DFT results

Formula & System & Method & Remark & Result \\
\hline
bixbyite indium(III) oxide & N atom occupying an O lattice site neighboring a Ga atom occupying an In lattice site, charge +3, spin 1, on the In site with 6 O at a mean 2.19 Å, about C1 symmetry, nucleus: In with 5 O at 2.08 to 2.17 Å, 2.9 Å from the atom with the most spin & HSE06 & the ground state is unsure & NQCC of ¹¹⁵In 317 MHz; asymmetry parameter η 0.16; net spin within the atom's Voronoi cell 0.009 electrons; integrated s spin density inside the atomic PAW sphere -0.002 electrons; Np↑ − Np↓ in the atom's PAW sphere 0.001 electrons; d-orbital spin population in the atom's PAW sphere 0.004 electrons \\
wurtzite gallium(III) nitride & Ga monovacancy neighboring an In atom occupying a Ga lattice site, charge -2, spin 1/2, about Cs symmetry, nucleus: In with 4 N at 2.07 to 2.17 Å, part of the defect, 2.07 Å from the atom with the most spin & DD-PBE0 on HSE06 geometries & - & NQCC of ¹¹⁵In 203 MHz; net spin within the atom's Voronoi cell -0.004 electrons \\